Calculated properties

Compound, Symmetry, Case, Method, "Eg used (HSE06+SOC, < 0 for band overlap) [eV]"
BaCdTe2, Pnma, "temperature: 300, bands: hse06, doping: 19", r²SCAN's bands fitted to HSE06's (with spin-orbit coupling), 1.75